DFT results

Crystal	Space group	System	Functional	Result
TiHf₂C₃	Immm	(001) surface, 4.8 Å thick film	r2SCAN	density of states within about 0.2 eV of the Fermi level 0.397 states/eV per atom
Zr3Al	Pm-3m	-	PBEsol	density of states within about 0.2 eV of the Fermi level 0.727 states/eV per atom; mean Fermi velocity 3.210 10⁵ m/s
CuIr	R-3m	(11-20) surface, 5.3 Å thick film	r2SCAN	density of states within about 0.2 eV of the Fermi level 1.100 states/eV per atom
SnAuLi	P6₃/mmc	(11-20) surface, 9.5 Å thick film	PBE	density of states within about 0.2 eV of the Fermi level 0.499 states/eV per atom
beta-molybdenum digermanide	-	-	r2SCAN	density of states within about 0.2 eV of the Fermi level 0.181 states/eV per atom; mean Fermi velocity 4.036 10⁵ m/s
WTaTe₄	Cm	-	LDA	density of states within about 0.2 eV of the Fermi level 0.516 states/eV per atom
C54 titanium digermanide	-	(100) surface, 7.5 Å thick film	MS2	density of states within about 0.2 eV of the Fermi level 0.770 states/eV per atom
NiRu	R-3m	(10-10) surface, 4.5 Å thick film	PBE	density of states within about 0.2 eV of the Fermi level 2.049 states/eV per atom
PtAl	-	(110) film, about 13 Å thick, with Ga for the outermost Al	PBE	density of states within about 0.2 eV of the Fermi level 0.386 states/eV per atom
hcp Tc	P63/mmc	(0001) surface, 13.2 Å film	PBEsol	density of states within about 0.2 eV of the Fermi level 0.792 states/eV per atom
NiSi2	Fm-3m	-	PBEsol	density of states within about 0.2 eV of the Fermi level 0.306 states/eV per atom; mean Fermi velocity 6.857 10⁵ m/s
platinum(IV) sulfide	Pnnm	(001) surface, 9.2 Å thick film	revPBE	density of states within about 0.2 eV of the Fermi level 0.540 states/eV per atom
NiCo₂Si₆	I4/mmm	(100) surface, 5.6 Å thick film	r2SCAN	density of states within about 0.2 eV of the Fermi level 0.483 states/eV per atom
ZrTa2Ga9	C2/m	(100) surface, 6.9 Å film	LDA	density of states within about 0.2 eV of the Fermi level 0.625 states/eV per atom
NbWSi4	Cmmm	(010) surface, 12.1 Å film	r2SCAN+rVV10	density of states within about 0.2 eV of the Fermi level 0.376 states/eV per atom
L11 PtPd	R-3m	(11-20) surface, 5.6 Å film	LDA	density of states within about 0.2 eV of the Fermi level 2.039 states/eV per atom